Computed values

ωB97X-D3(BJ) predicts that gaseous HfCl3(OH)⁺ (doublet, cation of: trichloro(hydroxo)hafnium) has a minimum center–ligand bond length r(Hf–Cl) of 2.283 Å, a longest Hf–Cl distance from the central atom to a ligand of 2.414 Å, a Hf-O internuclear distance of 1.857 Å, a θ<sub>min</sub>(Cl–Hf–Cl) of 67 deg, a maximum Cl-Hf-Cl angle of 117 deg and an angle between the Hf–Cl and Hf–O bonds of 116 deg.